DFT results

formula & space group & case & functional & result \\
\hline
Li3Ba3Cu4N4 & Immm, orthorhombic & - & r2SCAN meta-GGA & theoretical density 4.66 g/cm³; formation energy with respect to competing phases 66 meV/atom; energy of cohesion 3.63 eV per atom \\
UMg3Ni8 & R3m, rhombohedral & - & r2SCAN meta-GGA & bulk elastic modulus 140 GPa \\
Ti3ON & C2/m, monoclinic & - & r2SCAN meta-GGA & ΔHf -1.9 eV per atom \\
Ca4SeS3 & Pm-3m, cubic & - & r2SCAN meta-GGA & ΔHf -2.4 eV per atom \\
GdCoGa5 & P4/mmm, tetragonal & (102) facet & r2SCAN meta-GGA & surface energy per unit area 1.2 J/m2 \\
Ba2O(SeO4) & C2/m, monoclinic & - & r2SCAN meta-GGA & net spin moment 0.0 μB/atom \\
IrIn5 & I4/mcm & - & r2SCAN+rVV10 & bulk elastic modulus 83 GPa \\
Sr2Ga3 & Cmcm, orthorhombic & - & r2SCAN meta-GGA & ΔHf -0.6 eV per atom \\
V3In2C & P4_132, cubic & bands: pbesol & PBEsol+Gutzwiller & quasiparticle mass renormalisation m*/m_DFT within the Gutzwiller approximation (GA) 1.15; γ per f.u. (Gutzwiller) 11.3 mJ/(mol K²); √⟨m_z²⟩ on the most magnetic site (DFT+Gutzwiller) 1.77 μB \\
La12Co5In & Immm, orthorhombic & - & r2SCAN meta-GGA & net spin moment 0.0 μB/atom \\
Zr7Ir3 & P63mc & (10-12) surface & r2SCAN meta-GGA & surface energy per unit area 1.8 J/m2 \\
CeSiO4 & I41/amd & - & r2SCAN meta-GGA & modulus of rigidity (G) 62 GPa; Young's modulus E 165 GPa \\